Compound & Space group & Functional & Remark & Calculated band gap [eV] \\
\hline
Sm$_{6}$WO$_{12}$ & R-3, No. 148 & HSE06 & 4f levels left out & 4.55 \\
Ga4Sb3Se4 & P312 & HSE06 & - & 0.75 \\